Ta on Mo's site in amorphous Mo2C, mean over sites by r2SCAN meta-GGA (remark: a learned potential made the glass) => Bader charge of Ta 1.09 e, Bader volume of Ta 13.7 Å³, magnetic moment of Ta 0 μB, distance from Ta to its nearest atom 2.20 Å
Ti2CN [I4_1/amd], Ta hopping between interstitial positions, chemically ordered alloy by r2SCAN meta-GGA => Bader charge of Ta (in the lowest state) 2.09 e, magnetic moment of Ta (in the lowest state) 0 μB, relaxation volume (in the lowest state) 24.8 Å³, shortest Ta-C distance (in the lowest state) 2.12 Å, shortest Ta-N distance (in the lowest state) 2.14 Å
bare Ta(110), surface Ta atom (bonded to 10 Ta, and to O of the adsorbate; level with the adsorbate-free surface's top heavy atom; one of 2 alike) beside reacted iPrOH (split into C3H7O (on Ta) and H (on Ta)), coverage 0.81 per nm² by r2SCAN on r2SCAN+rVV10 geometries (remark: other products may be lower) => Bader charge of Ta (ground state) 0.17 e, Bader charge of Ta (with the core hole, counting its charge) -0.52 e, range of the initial-state Ta 4f7/2 shifts over the like atoms (highest less lowest) 0.17 eV
Ta atom inserted into amorphous InGaZnO4, charge state +5, averaged over cells by r2SCAN meta-GGA (remark: a learned potential made the glass) => Bader charge of Ta (at the start of migration) 3.04 e, net spin moment (at the start of migration) 0.0 μB, distance from Ta to its nearest atom (at the start of migration) 1.90 Å, strain energy of the glass (at the start of migration) 10.09 eV
ZrC [Fm-3m], Ta migration by the vacancy mechanism, on Zr's site, paired with a vacancy of Zr by r2SCAN meta-GGA => Bader charge of Ta (at the transition state) 1.86 e, magnetic moment of Ta (at the transition state) 0 μB, relaxation volume (at the transition state) 8.5 Å³, shortest Ta-C distance (at the transition state) 2.00 Å